Task: estimate the r2SCAN+rVV10 result for a neutral tin vacancy defect (next to 6 S) in monoclinic ordered SnMoS₃.₅Se₀.₅ in Pm, No. 6 (24-atom cell).
Answer: electronic density of states near the Fermi level (within about 0.4 eV) 0.415 states/eV per atom

Q: What does DFT-PBEsol give for a neutral titanium antisite on the niobium site in trigonal TiTaNbC₃ in P3m1, No. 156 (24-atom cell)?
A: The electronic density of states near the Fermi level (within about 0.4 eV) is 0.312 states/eV per atom.

Task: estimate the DFT-PBE result for the (100) surface of LiAgF2 in Pmn21 (9.4 Å film).
Answer: conduction band minimum below the vacuum level 4.80 eV

Q: What does DFT-r2SCAN give for the (110) orthorhombic CoPd₂Ni surface in Pmm2, No. 25 (10.6 Å film)?
A: The work function Φ is 4.91 eV.

Q: What does DFT-r2SCAN give for tetragonal Li₂ScInO₄ in I-4m2, No. 119?
A: The hole eff. mass (directional harmonic avg.) is 0.857 m_0, the GH is 67.89 GPa, the Young's modulus (Voigt–Reuss–Hill average) is 169.9 GPa, the elastic modulus C11 is 256.9 GPa and the elastic modulus C12 is 144.1 GPa.

Task: estimate the DFT-PBE result for magnesium substituting for gold in orthorhombic LiAuTe in Fddd, No. 70 (1 in 8).
Answer: energy of substitution -0.72 eV

Q: What does DFT-r2SCAN give for Sc2CO in R-3m?
A: The heat of formation is -2.18 eV per atom.

Task: estimate the PBE+D3(BJ) result for the (11-20) rhombohedral Sr₂F₃Cl surface in R3m, No. 160 (8.3 Å film).
Answer: ionization potential 6.40 eV